First-principles data

We ran r²SCAN on HSE06 geometries on the Nb(Hf)–Sc(Hf) complex in monoclinic hafnium oxide [P21/c] (charge +1, spin 1/2, about C1 symmetry, nucleus: O with 3 Hf at 2.03 to 2.16 Å, 2.83 Å from the atom with the most spin) and found that its quadrupole coupling eQVzz/h of ¹⁷O is -1.11 MHz and its net spin on the atom (in its Voronoi cell) is 0.053 electrons.